Computed values

- CH₃ coadsorbed with EtCp on Mo(110) (EtCp preadsorbed at 2.3 nm⁻²), cell cross-section 1.75 nm^2: rev-vdW-DF2 shortest bond from adsorbate C to surface Mo 2.29 Å, longest C-H bond length within the adsorbate 1.13 Å